First-principles data

Sr4Pd5Zn3 [P-6m2, hexagonal], Hg-on-Zn substitution (Hg_Zn) (site 2 of 2), 1 in every 9 substituted
functional: r2SCAN
average DOS within approximately ±0.4 eV of the Fermi level: 0.364 states/eV per atom

Ni8Au [I4/mmm, tetragonal], neutral Au-on-Ni antisite (Au_Ni) (next to 2 Au and 10 Ni), 27 atoms per supercell
functional: r2SCAN
average DOS within approximately ±0.4 eV of the Fermi level: 1.162 states/eV per atom
degree of spin polarisation around E_F: -75.19 %
total magnetic moment per cell: 17.15 μB
largest single-site spin moment (m_max): 0.823 μB

Si5C3 [P3m1], neutral Si-on-C antisite (site 2 of 3), 32-atom cell
functional: optB88-vdW
average DOS within approximately ±0.4 eV of the Fermi level: 0.132 states/eV per atom

Y3AsSb2 [Fmmm, orthorhombic]
functional: HSE06
average DOS within approximately ±0.4 eV of the Fermi level: 0.084 states/eV per atom
Hill-averaged shear modulus G_H: 44.17 GPa
modulus of elasticity (Hill average): 109.0 GPa
ν_VRH: 0.234
longitudinal wave speed c_L in a polycrystal: 4.685 km/s
isotropic aggregate V_S: 2.761 km/s